Calculated properties

Formula & System & Theory & Remark & Intrinsic-atomic-orbital (IAO) charge of O (ground state) [e] \\
\hline
amorphous SiO2 on amorphous InGaZnO4 & O atom (bonded to 1 H at 0.98 Å, 1 Ga at 1.86 Å and 1 In at 2.10 Å; bonded to the added H; 1.3 Å into the amorphous InGaZnO4 from the interface) at an O vacancy with added 2 H (charge +4; 0.8 Å into the amorphous SiO2 from the interface) in a stack & HSE06 & one small model of the interface; includes a wider rearrangement of the stack; the passivant doesn't stay bonded at the defect & -0.76 \\
SiO$_2$/GaN system (polar GaN orientations) & O atom (bonded to 2 Si at 1.60 to 1.61 Å with an angle of 162°; 6.0 Å into the amorphous SiO2 from the interface at the N face (000-1) of GaN) in a stack & HSE06 & one small model of the interface & -0.92 \\